Simulation summary

Calculations on a Cl atom (bonded to Si; accepting an H bond from O) of intact adsorbed SiMe2Cl2 on surface-hydroxylated m-HfO₂(-111) (2.3 OH_t and 2.3 OH_br per nm²) (surface concentration Γ = 0.76 nm⁻²) with PBEsol ΔSCF on r²SCAN+rVV10 geometries (remark: its lab check passed, but had no case like this; partly dissociated, with a bond stretched by over 18%; at best metastable, as a reacted form is lower) yield a Cl 2p3/2 BE (vs. E_vac of the adsorbate-free surface, one-point calibration to experiment) of 204.12 eV.

Calculations on Be on Ga's site in GaAlSb2 (P-4m2) (an ordered alloy) with DD-RSH-CAM + a hydrogenic model with r²SCAN's band mass (remark: spin-orbit coupling matters here, and is left out; this method missed its lab check) yield an acceptor ionization energy (−1/0) of 0.02 eV and a charge-state transition level (−1/0) under the CBM of 1.14 eV.

With r²SCAN+rVV10, we obtain for polar orthorhombic (Pca21) Hf0.25Zr0.75O2 with Mg on 6.25% of the cation sites and compensating vacancies on 3.12% of the O sites (stress-free, one quasi-random Zr23Hf7Mg2O62 cell, uniform polarization reversal with oxygen crossing the cation planes, through Pbcm) (remark: not checked against measurements) a polarisation switching barrier of 147.7 meV per formula unit, a relative energy of the reversed state (initial state = 0, dopants not redistributed) of 16.0 meV per formula unit and a spontaneous polarization Ps (half the switched charge along c) of 69.3 μC/cm².

Calculations on a C atom (in a molecule with no bond to the surface; bonded to H, 2 C and Ru; one of 5 alike) of intact adsorbed (2,4-dimethylpentadienyl)(ethylcyclopentadienyl)ruthenium on (0001) surface of β-Si₃N₄ with NH₂ and NH coverages of 6.0 and 6.0 nm⁻² (surface concentration Γ = 0.67 nm⁻²) with r²SCAN on r²SCAN+rVV10 geometries yield a ground-state Bader charge of C of -0.11 e, a net Bader charge of the core-ionized carbon atom, core-hole charge included of -1.21 e, a number of electrons gained by the adsorbate on core-hole formation from Bader analysis, which overestimates the charge transfer of 0.05 and a difference between the highest and lowest initial-state C 1s shifts of like atoms of 0.30 eV.